Simulation summary

| formula | case | theory | remark | result |
|---|---|---|---|---|
| amorphous GaZnO_x (Ga/Zn = 5/1) | Ga atom (bonded to 4 O; 3.97 Å from the defect) at interstitial H (charge -1; as a hydroxyl; nearest metals Ga at 2.4 Å, Ga at 2.5 Å, Zn at 2.8 Å, Ga at 2.9 Å and Ga at 3.0 Å) | HSE06 on r²SCAN geometries | such values missed their lab check; a learned potential made the glass; metals trap two of the electrons; includes a lasting rearrangement of the glass; the sign means little, as η is near 1 | quadrupole coupling C_Q of ⁷¹Ga -8.4 MHz |
| amorphous In-Ga-Zn oxide (In:Ga:Zn = 1:4:1) | Ga atom (bonded to 4 O at 1.81 to 1.91 Å), defect-free, quenched sample 5 | r2SCAN | such values missed their lab check; a learned potential made the glass | quadrupole coupling C_Q of ⁷¹Ga 19.0 MHz; field-gradient asymmetry η 0.65 |
| amorphous In-Ga oxide (In:Ga = 1:5) | Ga atom (bonded to 5 O; 2.50 Å from the defect) at interstitial H (charge +1; as a hydroxyl; nearest metals Ga at 2.5 Å, Ga at 2.6 Å, In at 2.7 Å, Ga at 3.2 Å and Ga at 3.4 Å) | r2SCAN | such values missed their lab check; a learned potential made the glass; includes a lasting rearrangement of the glass | quadrupole coupling C_Q of ⁷¹Ga 13.1 MHz; field-gradient asymmetry η 0.64 |
| amorphous GaZnO_x (Ga/Zn = 2/1) | Ga atom (bonded to 4 O at 1.81 to 1.86 Å) (the higher in coupling of 2 such), sample 5, generated by quenching, no defect introduced | HSE06 on r²SCAN geometries | such values missed their lab check; a learned potential made the glass | quadrupole coupling C_Q of ⁷¹Ga 11.3 MHz |
| amorphous InGaO_x (In/Ga = 1/1) | Ga atom (bonded to 5 O; 2.91 Å from the defect) at interstitial H (charge -1; as a hydroxyl; nearest metals Ga at 2.5 Å, In at 2.5 Å, In at 2.7 Å, In at 2.7 Å and In at 2.8 Å) | LAK on r²SCAN geometries | such values missed their lab check; a learned potential made the glass; it may ionize in a larger cell; metals trap two of the electrons, and in HSE06 such forms are almost never as stable as charge +1; includes a lasting rearrangement of the glass | quadrupole coupling C_Q of ⁷¹Ga -15.9 MHz |
| non-crystalline In–Ga–Zn oxide with [In]:[Ga]:[Zn] = 2:3:1 | Ga atom (bonded to 4 O; 3.85 Å from the defect) at an O vacancy holding two H (charge 0; as two H on metals; the missing O was bonded to 1 In, 2 Ga and 1 Zn; nearest metals Ga at 2.0 Å, Ga at 2.2 Å, In at 2.3 Å, Zn at 2.8 Å and Ga at 3.4 Å) | HSE06 on r²SCAN geometries | such values missed their lab check; a learned potential made the glass | quadrupole coupling C_Q of ⁷¹Ga -16.2 MHz |
| Ga2O3 in the amorphous state | Ga atom (bonded to 4 O at 1.84 to 1.86 Å) (the higher in coupling of 2 such), sample 8, generated by quenching, no defect introduced | HSE06 on r²SCAN geometries | such values missed their lab check; a learned potential made the glass | quadrupole coupling C_Q of ⁷¹Ga 6.9 MHz |
| non-crystalline In–Ga–Zn oxide with [In]:[Ga]:[Zn] = 3:2:1 | Ga atom (bonded to 4 O at 1.82 to 1.85 Å), sample 6, generated by quenching, no defect introduced | r2SCAN | such values missed their lab check; a learned potential made the glass | quadrupole coupling C_Q of ⁷¹Ga 15.8 MHz; field-gradient asymmetry η 0.50 |
| amorphous In-Ga oxide (In:Ga = 1:2) | Ga atom (bonded to 5 O; 3.71 Å from the defect) at an O vacancy (charge 0; the missing O was bonded to 1 In and 2 Ga; nearest metals In at 1.7 Å, Ga at 1.8 Å, Ga at 2.8 Å, Ga at 3.1 Å and In at 3.3 Å) | r2SCAN | such values missed their lab check; a learned potential made the glass; includes a lasting rearrangement of the glass | quadrupole coupling C_Q of ⁷¹Ga 24.9 MHz; field-gradient asymmetry η 0.04 |
| amorphous In-Ga-Zn oxide (In:Ga:Zn = 1:1:4) | Ga atom (bonded to 4 O; 3.97 Å from the defect) (the lower in coupling of 2 such) at an O vacancy with one H 4.2 Å away (charge -1; as H on metal; the missing O was bonded to 4 Zn; the metals nearest to the vacant site are Zn at 1.5 Å, Zn at 1.7 Å, In at 2.1 Å, Zn at 2.7 Å and Zn at 3.3 Å) | LAK on r²SCAN geometries | such values missed their lab check; a learned potential made the glass; it may ionize in a larger cell; metals trap two of the electrons, and in HSE06 such forms are almost never as stable as charge +1 | quadrupole coupling C_Q of ⁷¹Ga 8.9 MHz |
| amorphous In-Ga oxide (In:Ga = 2:1) | Ga atom (bonded to 4 O at 1.84 to 1.91 Å), defect-free, quenched sample 6 | r2SCAN | such values missed their lab check; a learned potential made the glass | quadrupole coupling C_Q of ⁷¹Ga 22.6 MHz; field-gradient asymmetry η 0.33 |
| InGaZnO4 in the amorphous state | Ga atom (bonded to 4 O; to 5 O without the defect; 2.43 Å from the defect) at an O vacancy (charge +2; the missing O was bonded to 2 Ga and 1 Zn; nearest metals Zn at 2.1 Å, Ga at 2.4 Å, Zn at 2.9 Å, Ga at 2.9 Å and In at 3.1 Å) | HSE06 on r²SCAN geometries | such values missed their lab check; a learned potential made the glass | quadrupole coupling C_Q of ⁷¹Ga -18.2 MHz |